First-principles data

At the G0W0@ωB97X-D3(BJ)//ωB97X-D3(BJ) level, gaseous c-C4F6 (name: hexafluorocyclobutene) (remark: not checked against measurements) shows a binding energy of occupied level 19 (counted from the highest, with levels of like energy grouped) of 40.1 eV.